DFT results

diamond cubic Si (Fd-3m), Bi on Si's site next to interstitial N, net spin 1 μB at charge +1 and 0 μB at charge 0
functional: DD-r2SCAN
ΔQ in the one-dimensional configuration coordinate diagram (+1/0): 3.79 amu^½ Å
peak atomic displacement for the +1/0 charge-state pair: 0.21 Å

interstitial H near the interfaces of the HfO₂/SiO₂ stack on Si(110), 1.8 Å into the amorphous SiO2 from interface 1, the upper (110) face of Si against SiO2, bonded to 1 O at charge +1, bonded to 1 Hf + 1 Si at charge -1
functional: HSE06
remark: one site in one model; its depth differs with its charge; this method missed its lab check; includes rebonding
ΔQ = (Σ mi ΔR_i²)^½ between charge states +1 and -1: 7.9 amu^½ Å

rhombohedral LaAlO3 (R-3c), vacancy of La, net spin 3 μB at charge 0 and 2 μB at charge -1
functional: DD-r2SCAN
remark: the spin is unsure
ΔQ in the one-dimensional configuration coordinate diagram (0/-1): 3.05 amu^½ Å
peak atomic displacement for the 0/-1 charge-state pair: 0.22 Å

O vacancy near the a-Al₂O₃/c-In₂O₃(001) (bixbyite) interface, 1.1 Å deep in the a-Al₂O₃ layer measured from interface 2, bonded to 3 Al and 1 In
functional: HSE06
remark: one site in one model; one charge is only metastable; a nearby site is lower; a lower state of another sort isn't counted; not converged with the cell's size; a lower structure may be missing; this method missed its lab check; includes rebonding
ΔQ = (Σ mi ΔR_i²)^½ between charge states +2 and 0: 15.8 amu^½ Å

InGaZnO₄ (IGZO) (P2/m), Li–N complex (Li_{Zn}–N_{O}), ordered-cation cell, O site, neighbours 2 Ga + 2 Zn, d_avg = 2.03 Å, M = 2 μB (q = +2), M = 1 μB (q = +1), metastable at q = +1
functional: HISS
remark: one charge is never the lowest (negative U)
ΔQ in the one-dimensional configuration coordinate diagram (+2/+1): 5.55 amu^½ Å
peak atomic displacement for the +2/+1 charge-state pair: 0.65 Å

monoclinic HfO2 (P21/c), W on Hf's site next to interstitial H, net spin 1 μB at charge -2 and 0 μB at charge -3
functional: HSE06
ΔQ in the one-dimensional configuration coordinate diagram (-2/-3): 2.45 amu^½ Å
peak atomic displacement for the -2/-3 charge-state pair: 0.22 Å

monoclinic ZrO2 (P21/c), Pt on Zr's site, net spin 0 μB at charge -2 and 1 μB at charge -3
functional: r²SCAN
remark: one charge is never the lowest (negative U); one charge would lose its carrier to a band
ΔQ in the one-dimensional configuration coordinate diagram (-2/-3): 2.44 amu^½ Å
peak atomic displacement for the -2/-3 charge-state pair: 0.29 Å

diamond (carbon), substitutional Pd, spin-polarized, total moment 3 μB at charge state -1 and 2 μB at charge state -2
functional: HISS
ΔQ in the one-dimensional configuration coordinate diagram (-1/-2): 1.07 amu^½ Å
peak atomic displacement for the -1/-2 charge-state pair: 0.10 Å

MgO (magnesium oxide) (Fm3̄m), substitutional Tc impurity at the Mg site, spin-polarized, total moment 1 μB at charge state 0 and 0 μB at charge state -1
functional: HISS
ΔQ in the one-dimensional configuration coordinate diagram (0/-1): 1.14 amu^½ Å
peak atomic displacement for the 0/-1 charge-state pair: 0.09 Å

hexagonal lanthanum oxide (P3̄m1), substitutional C impurity at the La site, spin-polarized, total moment 1 μB at charge state -4 and 0 μB at charge state -5
functional: DD-r2SCAN
remark: the same atoms are lower as another defect; an unsure charge correction
ΔQ in the one-dimensional configuration coordinate diagram (-4/-5): 4.58 amu^½ Å
peak atomic displacement for the -4/-5 charge-state pair: 0.46 Å

zinc-blende cadmium telluride, substitutional Pd impurity at the Cd site, spin-polarized, total moment 3 μB at charge state +1 and 2 μB at charge state 0
functional: DD-r2SCAN
ΔQ in the one-dimensional configuration coordinate diagram (+1/0): 5.94 amu^½ Å
peak atomic displacement for the +1/0 charge-state pair: 0.20 Å

alpha-Al2O3 (R-3c), interstitial Ta, net spin 1 μB at charge 0 and 2 μB at charge -1, in a metastable form at charge 0
functional: r²SCAN
remark: one charge is never the lowest (negative U); the spin is unsure
ΔQ in the one-dimensional configuration coordinate diagram (0/-1): 5.79 amu^½ Å
peak atomic displacement for the 0/-1 charge-state pair: 0.80 Å

4H-silicon carbide, Cl–vacancy complex (Cl_{C}–v_{Si}), at the h site of C and the k site of Si, spin moment 1 μB in charge state 0 and 0 μB in charge state -1
functional: DD-r2SCAN
ΔQ in the one-dimensional configuration coordinate diagram (0/-1): 0.81 amu^½ Å
peak atomic displacement for the 0/-1 charge-state pair: 0.08 Å

h-BN (P63/mmc), Al on B's site, net spin 1 μB at charge -1 and 0 μB at charge -2
functional: HISS
remark: one charge is never the lowest (negative U)
ΔQ in the one-dimensional configuration coordinate diagram (-1/-2): 2.01 amu^½ Å
peak atomic displacement for the -1/-2 charge-state pair: 0.20 Å

tetragonal rutile tin dioxide, substitutional Rh impurity at the Sn site, spin-polarized, total moment 2 μB at charge state +1 and 1 μB at charge state 0
functional: DD-r2SCAN
ΔQ in the one-dimensional configuration coordinate diagram (+1/0): 1.19 amu^½ Å
peak atomic displacement for the +1/0 charge-state pair: 0.05 Å

wurtzite ZnO (P63mc), Ru on Zn's site, net spin 4 μB at charge +2 and 5 μB at charge +1, in a metastable form at charge +2
functional: HSE06
ΔQ in the one-dimensional configuration coordinate diagram (+2/+1): 7.20 amu^½ Å
peak atomic displacement for the +2/+1 charge-state pair: 0.90 Å